DFT results

r²SCAN run on monteponite (cadmium oxide), substitutional sodium impurity at the cadmium site (NaCd), Na doping level: 12.5% finished: N(E) within ~0.4 eV of E_F = 0.546 states/eV per atom